Simulation summary

compound & space group & case & method & Seebeck coefficient (1e+18 cm⁻³ doping, 900 K) [μV/K] & Seebeck coefficient (1e+19 cm⁻³ doping, 900 K) [μV/K] & Seebeck coefficient (1e+20 cm⁻³ doping, 900 K) [μV/K] & Seebeck coefficient (1e+21 cm⁻³ doping, 900 K) [μV/K] \\
\hline
KSbP2O8 & R-3, no. 148 & holes & HSE06 + spin-orbit coupling & 838 & 639 & 441 & 243 \\